Calculated properties

Formula  Case  Theory  Remark  (+2/0) charge transition level above the VBM of 4H-SiC [eV]  (+1/0) charge transition level above the VBM of 4H-SiC [eV]
O vacancy near the interface of nitrided SiO2 on 4H-SiC(11-20)  2.0 Å from interface 1 in a-SiO₂, coordinated by 2 Si  DFT-r2SCAN  one site in one model; one charge is only metastable; the same calculation in HSE06 missed its lab check  -0.53  -1.13